{"compound": "Ga2AlN2P", "space_group": "Cm, #8", "system": "As_P defect (site 1 of 2), site fraction 1/6", "method": "PBE", "calculated gap between the highest occupied and lowest unoccupied levels [eV]": 0.000}
{"compound": "magnesium cadmium mercury sulfide Mg2CdHg2S5", "space_group": "I-4m2, #119", "system": "(100) face, film thickness 8.2 Å", "method": "LDA", "remark": "doubtful: the cells may differ in a second way, such as a distortion that only some of them made, so their differences needn't come from the stated change", "E_vac − E_CBM [eV]": 4.62}